| Compound | System | Method | Remark | Lower-bound estimate of the decadic logarithm of the uptake-rate ratio of NiAl(110) to HfO$_{2}$ at 550 °C | Upper limit of log10 of the uptake rate on NiAl(110) over that on HfO$_{2}$ at 550 °C |
|---|---|---|---|---|---|
| bare NiAl(110) vs. amorphous HfO$_{2}$ (6.7 OH nm⁻²) | initial uptake of MoO2Cl2 with no inhibitor, under 10 Pa of precursor | transition-state theory on r2SCAN+rVV10 (no better than guessing on published processes) | this method missed its lab check on sticking probabilities; first steps on ideal surfaces, not a film's selectivity; one patch of a glass that a learned potential made; the limits are for a further step that takes 1 s or no time; this approach missed its lab check on selectivity; uptake on NiAl(110) may be too high | -1.5 | 0.0 |